Simulation summary

Compound	Symmetry	System	Method	Remark	Result
fluorine ingress at the Co/Si-terminated (100) face of CoSi	-	1.3 F atoms/nm², from the lowest-energy site within 2.15 Å below the surface to the lowest-energy site at a depth of 2.15–4.3 Å	RPBE on rescaled rev-vdW-DF2 geometries	not checked against measurements; the saddle leads to a state with a displaced host atom; not the effective barrier, as the route passes a lower minimum that would trap the atom	energy of the saddle point relative to the starting site, without zero-point energy 0.66 eV
rutile GeO2	P42/mnm	Rh on Ge's site, net spin 2 μB at charge +1 and 1 μB at charge 0	r²SCAN	-	configuration coordinate displacement ΔQ for the +1/0 transition 0.80 amu^½ Å; maximum atomic displacement between charge states +1 and 0 0.03 Å
cubic yttrium sesquioxide	-	bismuth atom occupying an yttrium lattice site, Y sublattice position coordinated by 6 O atoms, mean separation 2.28 Å, total spin magnetization 1 μB (charge state -3), 0 μB (charge state -4)	HSE	one charge is never the lowest (negative U); it has rearranged away from the named sites; the same atoms are lower as another defect; the host also self-traps holes; such energies were too low in their lab check	photon energy of vertical emission on hole capture at charge -4, if radiative 4.18 eV
w-aluminium nitride	-	zirconium atom occupying an aluminum lattice site, 1 × 10^20 defects per cm^3, each with charge -1 and 2 unpaired electrons, no phonon scattering by free carriers	r²SCAN + T-matrix and Boltzmann transport	this method missed its lab check on dopants that give free carriers; the defect's scattering is probably a little low; leaves out scattering by the defect's spin or reorientation	lattice thermal conductivity perpendicular to the c axis at 300 K 115 W/mK; c-axis lattice thermal conductivity κ_L at 300 K 115 W/mK
gas-phase reaction AlMeCl2 + HF → AlFCl2 + CH4	-	-	transition-state theory on ωB97M-V//PBE0-D3(BJ)	not checked against measurements; the reactants first form a complex; the barrier from the reactants' complex may be much higher	log10 of the pseudo-first-order rate constant in s⁻¹ at 100 Pa of co-reactant and 200 °C 4.0; log10 of the pseudo-first-order rate constant in s⁻¹ at 100 Pa of co-reactant and 300 °C 3.7; log10 of the pseudo-first-order rate constant in s⁻¹ at 100 Pa of co-reactant and 400 °C 3.5
unmodified (001) face of monoclinic-phase WO₃	-	ligand transfer O* + CCl4 → O-CCl3* + Cl*, which hands Cl to a top W atom (originally bonded to 5 O), surface unit cell of 1.08 nm²	rev-vdW-DF2//r²SCAN+rVV10	not checked against measurements	E_ads of the reactant prior to reaction (more negative = stronger binding) -0.41 eV; ΔE_rxn (separated reactants → product) -0.60 eV; reaction energy from the separated reactants to the product, at the best site found -0.77 eV
Al₂Ti	#65	vacancy on the aluminum sublattice adjacent to oxygen in an interstitial position, Al(2d) vacancy, b > a	RPBE + defect scattering theory	not checked against measurements	isotropic average of the dilute-limit defect resistivity per at.% 38.3 μΩ cm per at.%
amorphous 1:4:1 indium-gallium-zinc oxide	-	In atom (with a share of the trapped electrons; neighbours O at 2.03, 2.14 and 2.19 Å; nearest metal Ga at 2.53 Å; 3.4 Å from the defect) at interstitial H (charge -1; as a hydroxyl; nearest metals Ga at 2.5 Å, Ga at 2.7 Å, In at 2.7 Å, In at 2.7 Å and Zn at 2.8 Å)	HSE06 on r²SCAN geometries	such values missed their lab check, which had only other elements; a learned potential made the glass; metals trap two of the electrons, and in HSE06 such forms are almost never as stable as charge +1; includes a lasting rearrangement of the glass	¹¹⁵In C_Q -440 MHz; η (EFG) 0.69
4H-SiC (P63mc) with a substitutional S concentration of 3.0×10²¹/cm³ (6.25% of Si lattice sites)	-	neutral dopant in a periodic supercell, quasi-cubic site with 4 C neighbors, undoped r2SCAN lattice parameters, C_s site symmetry, without SOC	TASK on r²SCAN geometries	not checked against measurements	calculated undoped band-gap energy E_g0 2.955 eV
GaN(1-100) with an overlayer of SiO₂	-	N vacancy (charge +3; 0.6 Å into the GaN from the interface; nearest its centre are O at 0.3 Å, Ga at 2.0 Å and Ga at 2.0 Å) in a stack	PBEsol on HSE06 geometries	atoms' shifts narrowly missed their lab check; one small model of the interface; includes a wider rearrangement of the stack; atoms move off their sites	change in initial-state O 1s binding energy caused by the defect at one atom 0.3 Å from its centre 2.92 eV; defect-induced Ga 2p BE shift without final-state effects (one atom 2.0 Å from the defect center, lower signed value of the 2 site types there) 1.23 eV; initial-state Ga 2p core-level shift (CLS) in binding energy due to the defect for a single atom at 2.0 Å from its centre (higher in value of 2 inequivalent sites there) 2.21 eV; change in initial-state Ga 2p binding energy caused by the defect at one atom 2.1 Å from its centre 1.05 eV; change in initial-state O 1s binding energy caused by the defect at one atom 2.9 Å from its centre 2.71 eV; change in initial-state Si 2p binding energy caused by the defect at one atom 3.0 Å from its centre 3.26 eV
amorphous 4:1:1 indium-gallium-zinc oxide	-	O atom (bonded to 3 In; 2.04 Å from the defect) at interstitial H (charge +1; as a hydroxyl; nearest metals In at 2.5 Å, In at 2.5 Å, In at 2.8 Å, In at 3.0 Å and In at 3.3 Å)	r²SCAN	not checked against measurements; a learned potential made the glass; without the cell's charged background, about 0.2 eV higher per unit of positive charge; with the core hole its sign may differ	initial-state ΔBE(O 1s) vs. the O mean in the defect-free film -0.21 eV; initial-state O 1s core-level binding energy shift relative to the same atom in the defect-free structure 0.13 eV
Ga-Gd co-doped wurtzite AlN with 4.17% Ga and 4.17% Gd on the cation sites	-	cell and ions relaxed to zero stress, single Al₄₄Ga₂Gd₂N₄₈ SQS cell	HSE	the same calculation in r2SCAN+rVV10 missed its lab check	high-frequency relative permittivity ε_∞ perpendicular to c 4.31; ε∞ (E ∥ c) 4.47
gas-phase ligand-exchange reaction SiH₂I₂ + Al(C₂H₅)₃ → SiH₂ICH₂CH₃ + Al(C₂H₅)₂I	-	-	transition-state theory with Eckart tunneling on r²SCAN-D4//ωB97X-D3(BJ)	not checked against measurements	log10 of the high-pressure-limit rate constant (cm³ molecule⁻¹ s⁻¹) at 100 °C -23.4; log10 of the high-pressure-limit rate constant (cm³ molecule⁻¹ s⁻¹) at 200 °C -21.9; log10 of the high-pressure-limit rate constant (cm³ molecule⁻¹ s⁻¹) at 300 °C -20.9; log10 of the high-pressure-limit rate constant (cm³ molecule⁻¹ s⁻¹) at 400 °C -20.1
amorphous 2:3:1 indium-gallium-zinc oxide	-	Ga atom (bonded to 5 O; 2.55 Å from the defect) at interstitial H (charge -1; as a hydroxyl; nearest metals Ga at 2.6 Å, Ga at 2.6 Å, Ga at 2.8 Å, Ga at 3.4 Å and Zn at 3.4 Å)	LAK on r²SCAN geometries	such values missed their lab check; a learned potential made the glass; it may ionize in a larger cell; metals trap two of the electrons, and in HSE06 such forms are almost never as stable as charge +1	⁷¹Ga quadrupolar coupling constant C_Q 8.0 MHz
fluorinated (-111) facet of m-HfO₂ carrying 18.3 F per nm²	-	one impact of a neutral 5 eV Cl atom, θ = 0°, impact point 0.1 Å from the uppermost Hf atom, impact parameter 0.54 Å to an F at +1.8 Å and 0.10 Å to an Hf at 0 Å relative to the top, T_s = 0 K, at the instant of maximum projectile force	r²SCAN molecular dynamics	one trajectory, not a mean	net force on the projectile 8.7 eV/Å; internuclear distance between the projectile and the closest F atom 1.75 Å; height of the topmost host atom minus that of the projectile -3.27 Å
an extra Mn atom in porous organosilicate glass (SiCOH) with two methyl groups to three Si	-	mean over cells' lowest sites	DD-PBE0 on r²SCAN geometries	not checked against measurements; the glass is a bond-switching model	(+/2+) defect level above the top of the valence band 5.41 eV; (0/+) defect level above the top of the valence band 6.10 eV
SiBr(CH₃)₂* → SiBrCH₃* + CH₃* on W(110)	-	-	rev-vdW-DF2	this method missed its lab check	activation energy (E_a) relative to the adsorbed reactant state 0.40 eV
hydroxylated monoclinic ZrO2(-111), with 4.5 bridging OH per nm²	-	surface Zr atom (bonded to 6 O, and to O of the adsorbate; 1.2 Å below the adsorbate-free surface's top heavy atom) beside the adsorbed product of the step (O)2Zr(NEtMe)2* + H2O → (O)2Zr(NEtMe)(OH)* + HNEtMe (earlier: Zr(NEtMe)4 binds at O-H and loses NEtMe as HNEtMe, then the grafted group loses NEtMe as HNEtMe to another O-H), coverage 0.75 per nm²	r²SCAN+rVV10	the product may have lower forms	smallest bonded Zr–O distance 2.08 Å; d_max(Zr–O) 2.29 Å; substrate–adsorbate bond distance d(Zr–O) 2.21 Å
a-SiO_x with x = 1.5 (simulation cell: Si₄₄O₆₆)	-	one Ar atom, at one cell's bottleneck, in a ring of 10 Si and 9 O atoms, centred 2.53 Å from the nearest atom of the undisturbed glass, closest contact Ar to O 2.73 Å	PBE0-D3(BJ) on r²SCAN+rVV10 geometries	not checked against measurements; the glass is a bond-switching model	gas permeation barrier, taken as the maximum insertion energy along the easiest path through the glass with respect to the free gas 0.34 eV; migration barrier from the lowest-energy site to the highest saddle point on the most favorable path through the glass 0.56 eV
AlH3(N(CH3)3) adsorbed on Al/Ir-terminated IrAl(110) precovered with 6.8 Cl per nm²	-	1.02 nm² cell	optB88-vdW//rev-vdW-DF2	the same calculation in rev-vdW-DF2 missed its lab check on clean surfaces; it may split as it lands	E_ads (negative if bound) -3.22 eV; change in adsorption energy relative to the clean surface (positive = weaker binding) 0.27 eV
reaction of [Mo(OH)₄(H₂O)₂] with C₃H₄O₄ in water to give [MoO(C₃H₂O₄)(H₂O)₃] and 2 H₂O	-	ligand, in any protonation state: malonate	ωB97M-V/C-PCM//B3LYP-D4 with no outer waters	not checked against measurements, and ωB97M-V/SMD's mean absolute error on binding constants is 9.3 log units	log K_eq at 25 °C 10.5
ordered Mg₀.₁₂₅Zn₀.₈₇₅Se	#216	indium atom occupying a zinc lattice site, chemically ordered alloy, 4b site, 4 Se neighbors, mean bond length 2.47 Å	DD-RSH-CAM	a lower state may be missing; a further charge may be stable; this method missed its lab check	most positive stable charge 1 e
outdiffusion of atomic carbon at the aluminum/ruthenium-terminated RuAl(110) surface	-	1.3 C atoms/nm², from the lowest-energy site at a depth of 2.15–4.3 Å to the lowest-energy site within 2.15 Å below the surface	BEEF-vdW on rescaled rev-vdW-DF2 geometries	not checked against measurements	overall energy barrier without zero-point correction 1.28 eV
Gd-doped polar orthorhombic Hf₀.₇₅Zr₀.₂₅O₂ (Pca2₁) with Gd on 12.5% of cation sites and charge-compensating vacancies on 3.12% of O sites	-	cell and ions relaxed to zero stress, single Hf₂₁Zr₇Gd₄O₆₂ SQS cell	r²SCAN+rVV10	-	calculated density 9.106 g/cm3; effective polar-mode frequency 289 1/cm
HfO₂ with an interfacial layer of SiO₂ on Si₀.₇₅Ge₀.₂₅(001) strained to match silicon	-	Si atom (bonded to 3 Si at 2.36 Å and 1 Ge at 2.44 Å; 3.8 Å from the defect's centre; 7.4 Å into the Si0.75Ge0.25 from the Si0.75Ge0.25/SiO2 interface at the channel's upper face) at a Si vacancy (charge -2; 7.3 Å into the Si0.75Ge0.25 from the Si0.75Ge0.25/SiO2 interface at the channel's upper face) in a stack	r²SCAN ΔSCF on HSE06 geometries	atoms' shifts narrowly missed their lab check; one small model of the interface; the alloy is an ordered stand-in; an unsure alignment; the frozen core made Si's shifts 12% too large in test molecules	Si 2p CLS vs. the same atom with the defect absent -0.79 eV
SnO₂ with an amorphous structure	-	one H2 molecule, deepest energy well in a single cell, centered 1.91 Å from the closest atom of the undisturbed matrix, with a closest contact of 1.84 Å between H and O	r²SCAN on r²SCAN+rVV10 geometries	not checked against measurements; a learned potential made the glass; for the intact gas, which may also react with the glass	E_sol (vs. free gas, < 0 if bound) 0.60 eV
the reaction MoF6(g) + 3 SiH4(g) → Mo(s) + 3 SiF2(g) + 6 H2(g)	-	-	r²SCAN+rVV10//rev-vdW-DF2	this method missed its lab check, putting depositions too far uphill	electronic energy change of the reaction, ΔE -1.03 eV; Gibbs free energy change at 200 °C for gaseous reactants and products each at 1 bar -4.57 eV; Gibbs free energy change at 300 °C for gaseous reactants and products each at 1 bar -5.24 eV; Gibbs free energy change at 400 °C for gaseous reactants and products each at 1 bar -5.92 eV
HfZrO4	Pc	S on O's site, on the O site with 2 Hf + 1 Zr neighbours at a mean 2.11 Å, net spin 0 μB at charge +2 and 1 μB at charge +1, in a metastable form at charge +1	DD-r²SCAN	a lower electronic state was found; one charge is never the lowest (negative U); the carrier changes its orbital on the way; one vibration describes it poorly; such barriers missed their lab check, and real ones can be far lower	Marcus barrier height for electron trapping at the defect with charge +2 0.07 eV
HCOOH adsorbed on C₂H₅-precovered Ru(0001) with 4.9 C₂H₅ per nm²	-	1.02 nm² surface supercell	r²SCAN+rVV10//rev-vdW-DF2	the same calculation in rev-vdW-DF2 missed its lab check on clean surfaces; the layer has a lower arrangement that the search missed; the search may have missed a lower arrangement of the layer	E_ads (negative if bound) -0.89 eV; change in adsorption energy relative to the clean surface (positive = weaker binding) 0.13 eV
Ta₂O₅ with an amorphous structure	-	reaction Ta-O + HCl → Ta-Cl + H-O of one molecule with one Ta-O bond, for the bond with the lowest-energy transition state found	rev-vdW-DF2 on r²SCAN+rVV10 geometries	barely checked against measurements; a learned potential made the glass; probably about 0.2 eV too low, to judge by coupled cluster on molecules; the search is unsure in glasses with a metal; the molecule may have easier ways to react; the attacked bond doesn't fully break; a higher saddle may lie on the way	activation energy relative to the molecule's lowest-energy state next to the bond 0.27 eV
AlH3(N(CH3)3) adsorbed on Al-terminated θ-CuAl2(001) precovered with 2.2 Me-amd per nm²	-	1.83 nm² cell, Me-amd: N,N'-dimethylacetamidinate	rev-vdW-DF2	the layer has a lower arrangement that the search missed	shortest interfacial Al–Cu bond, adsorbate Al to surface Cu 2.52 Å; shortest adsorbate-surface Al-Al bond length 2.69 Å; shortest interfacial H–Al bond, adsorbate H to surface Al 1.76 Å; Al-N bond length of the adsorbed species 2.18 Å; C-N bond length of the adsorbed species 1.48 Å; largest Al-H bond length inside the adsorbate 1.79 Å
a-InZnO (In:Zn = 5:1)	-	In atom (bonded to 6 O; 3.79 Å from the defect) at an O vacancy holding two H (charge 0; as two H on metals; the missing O was bonded to 2 In and 1 Zn; nearest metals Zn at 1.9 Å, In at 2.2 Å, In at 2.4 Å, Zn at 3.2 Å and In at 3.4 Å)	r²SCAN	not checked against measurements; a learned potential made the glass; the structure isn't a minimum in HSE06; with the core hole its sign may differ	initial-state ΔBE(In 1s) vs. the In mean in the defect-free film -0.12 eV; initial-state In 1s core-level binding energy shift relative to the same atom in the defect-free structure -0.03 eV